According to r²SCAN, Ga₃Zn₃Mg₁₀ (P-62m) has a V/N of 19.6 Å^3/atom.
According to r²SCAN, LaPa3N6 (P21/m) has a V/N of 15.2 Å^3/atom.
At the r²SCAN level, CuZrSc (I4mm) shows a V/N of 19.3 Å^3/atom.
According to r2SCAN+rVV10, CsCaScBr6 (P312) has a V/N of 39.1 Å^3/atom.